Computed values

PBE0-D3(BJ)//ωB97X-D3(BJ) run on gas-phase ligand exchange NiCp2 + AlH3 → NiHCp + AlH2Cp (remark: not checked against measurements) finished: transition-state enthalpy at 298 K (relative to the separated reactants, triplet path, step 1 of 2) = -8.1 kJ/mol
B2GP-PLYP-D3(BJ)//ωB97X-D3(BJ) run on dissociative electron capture by gaseous Ge(O)H2 to give Ge(O)H + H⁻ (remark: not checked against measurements) finished: thermochemical threshold energy at 0 K = 2.48 eV
PBEsol + Kubo-Greenwood run on ruthenium monosilicide (Pm-3m, no. 221), O atoms dispersed at random in the lattice interstices, mean over directions with stationary atoms, 2.8 defects for every 100 sites of the host lattice (remark: not checked against measurements) finished: residual resistivity = 53.1 μΩ cm, residual resistivity per defect concentration = 19 μΩ cm per % of sites
r2SCAN+rVV10 run on hydroxylated α-Al2O3(0001), with 15.3 bridging OH per nm², reaction O-H* + Si(nPr)Cl3 → O-Si(nPr)Cl2* + HCl (first ligand exchange), 1.37 nm² cell finished: zero-point correction to the activation barrier (from the adsorbed state) = -0.01 eV, zero-point correction to the transition-state energy (relative to the separated reactants) = -0.01 eV, zero-point correction to the adsorption energy before reaction = 0.01 eV, zero-point correction to the reaction energy (from the separated reactants to the separated products) = -0.14 eV
HSE06//r2SCAN+rVV10 run on GaN (10-10) surface, bare before adsorption, with 2.0 × 10¹⁴ F atoms/cm² adsorbed, reaction F(g) → F(surface), A = 0.99 nm² per surface cell (remark: not checked against measurements) finished: mean reaction energy (from zero up to this coverage) = -3.66 eV
ωB97M-V//ωB97X-D3(BJ) run on gas-phase dissociative electron attachment e⁻ + InMe2(hfac) → InMe2 + hfac⁻, hfac: hexafluoroacetylacetonato (remark: not checked against measurements) finished: thermochemical threshold energy at 0 K = 0.44 eV
ωB97M-V//ωB97X-D3(BJ) run on fragmentation of gaseous Ga(OAc)3 into Ga(OAc)2 and OAc⁻ upon electron capture (remark: not checked against measurements) finished: thermochemical threshold energy at 0 K = 1.43 eV
harmonic transition-state theory on RPBE//rev-vdW-DF2 run on the reaction RuH2(PF3)3* → RuH2(PF3)2* + PF3* on Ru(0001) (remark: an earlier saddle may be higher) finished: log10 of the forward rate constant in s⁻¹ (200 °C) = 10.6, log10 of the forward rate constant in s⁻¹ (300 °C) = 11.0, log10 of the forward rate constant in s⁻¹ (400 °C) = 11.3
scalar-relativistic r2SCAN run on isolated C⁰–Xe⁰ atom pair, most stable electronic state found, plus sign indicates excess positive charge on the Xe side finished: dipole moment (1 Å apart) = 2.19 D, dipole moment (1.1 Å apart) = 3.06 D, dipole moment (1.2 Å apart) = 3.63 D, dipole moment (1.3 Å apart) = 3.99 D, dipole moment (1.4 Å apart) = 4.19 D, dipole moment (1.5 Å apart) = 4.24 D
B3LYP-D4/C-PCM run on transition state 2 of the Si(NHSiH3)2(NH2)-NH2 + HF2⁻ reaction in water (Si-N cleavage, silicon nitride cluster model), 3 further explicit waters, etchant at 1 mol/L, associative path; at this point: Si-N breaks finished: Si-N distance (bond to the leaving group) = 2.721 Å, magnitude of the imaginary frequency = 101 cm-1
HSE06 on r2SCAN geometries run on amorphous In-Zn oxide (In:Zn = 5:1), O atom (bonded to 3 In and 1 Zn; 3.88 Å from the defect) at an O vacancy holding one H (charge +1; as H on metal; the missing O was bonded to 4 In; nearest metals In at 2.2 Å, In at 2.3 Å, In at 2.5 Å, In at 2.7 Å and Zn at 2.9 Å) (remark: such values missed their lab check; a learned potential made the glass; the sign means little, as η is near 1) finished: quadrupole coupling C_Q of ¹⁷O = -2.66 MHz
PBEsol (partly with r2SCAN force constants) + T-matrix and Boltzmann transport run on diamond cubic elemental silicon (Fd-3m, no. 227), substitutional germanium atom (Ge_Si), 1e20 neutral defects per cm³ at 300 K, in the relaxation time approximation (remark: the same calculation in r2SCAN missed its lab check) finished: phonon frequency (below which 50% of the heat is carried) = 1.6 THz, phonon mean free path (below which 50% of the heat is carried) = 1300 nm
harmonic transition-state theory on optB88-vdW//rev-vdW-DF2 run on surface dissociation step SiF4* + * → SiF3* + F* on Co/Si-terminated CoSi(100) (remark: the same calculation in rev-vdW-DF2 missed its lab check on barriers; DFT didn't follow the whole path) finished: log10 of the forward rate constant in s⁻¹ (200 °C) = 2.9, log10 of the forward rate constant in s⁻¹ (300 °C) = 4.4, log10 of the forward rate constant in s⁻¹ (400 °C) = 5.5, log10 of the backward rate constant in s⁻¹ (300 °C, per site at unit coverages) = -0.8, log10 of the reaction probability per collision from the gas (300 °C) = -8.0
DD-RSH-CAM run on alpha-germanium(II) telluride, substitutional tungsten on the germanium site (W_Ge) (remark: this method missed its lab check) finished: highest stable charge = 1 e, lowest stable charge = 0.00 e
ωB97M-V//ωB97X-D3(BJ) run on gas-phase ion-pair formation e⁻ + AlCl(OMe) → AlCl⁻ + OCH3⁺ (rearranged) + e⁻ (remark: not checked against measurements) finished: thermochemical threshold energy at 0 K = 9.74 eV
RPBE//rev-vdW-DF2 run on Al(CH2CHCH2)(C2H5)(ads) on IrAl(110) with Al/Ir termination (remark: the same calculation in rev-vdW-DF2 missed its lab check) finished: formation energy (against Al(s), CH4(g) and H2(g)) = 3.63 eV